First-principles data

When BeCd₂O₃ in Cmc2₁ is calculated with SevenNet-l3i5 (machine-learned potential) (remark: without LO-TO splitting), the highest Γ-point phonon frequency is 717 cm-1.

We ran PET-OMat-S (machine-learned potential) on BaCu₂Si in Pmmn (remark: without LO-TO splitting) and found that its highest Γ-point phonon frequency is 321 cm-1.

When ScZr₃Ru₄ in R3̄m is calculated with MACE-MPA-0 (machine-learned potential) (remark: without LO-TO splitting), the highest Γ-point phonon frequency is 244 cm-1.

When ScTiNi in Pnma is calculated with PET-OMat-S (machine-learned potential) (remark: without LO-TO splitting), the highest Γ-point phonon frequency is 267 cm-1.

When TaSnS₄ in P2₁/m is calculated with rVV10 (remark: without LO-TO splitting), the highest Γ-point phonon frequency is 350 cm-1.

We ran PET-MAD-S 1.6+D3(BJ) (machine-learned potential) on CsNa₂TaS₄ in I4̄2m (remark: without LO-TO splitting) and found that its highest Γ-point phonon frequency is 432 cm-1.

We ran DFT-r2SCAN on MnRh5Cu2 in I4/mmm (remark: doubtful; without LO-TO splitting) and found that its highest Γ-point phonon frequency is 249 cm-1.

We ran SevenNet-0 (machine-learned potential) on Y₂CuGa in Fm3̄m (remark: without LO-TO splitting) and found that its highest Γ-point phonon frequency is 131 cm-1.

We ran SevenNet-0 (machine-learned potential) on BaMgPtGe2 in I-4m2 (remark: without LO-TO splitting) and found that its highest Γ-point phonon frequency is 245 cm-1.

We ran MACE-MPA-0 (machine-learned potential) on SrReO3 in C2/m (remark: without LO-TO splitting) and found that its highest Γ-point phonon frequency is 695 cm-1.

We ran DFT-PBEsol on Y₂GaSi₂ in Immm (remark: without LO-TO splitting) and found that its highest Γ-point phonon frequency is 388 cm-1.

When Ca₂RhAl in R3m is calculated with PET-OMAD-S (machine-learned potential) (remark: without LO-TO splitting), the highest Γ-point phonon frequency is 363 cm-1.

We ran DFT-PBEsol on CuBiO₃ in P2₁/c (remark: without LO-TO splitting) and found that its highest Γ-point phonon frequency is 627 cm-1.

We ran DFT-PBEsol on Mg₃PdAu in Cmcm (remark: without LO-TO splitting) and found that its highest Γ-point phonon frequency is 301 cm-1.

We ran DFT-PBEsol on In₂GaP₂Sb in Cm (remark: without LO-TO splitting) and found that its highest Γ-point phonon frequency is 343 cm-1.

We ran DFT-PBEsol on SrCaGe in F4̄3m (remark: without LO-TO splitting) and found that its highest Γ-point phonon frequency is 157 cm-1.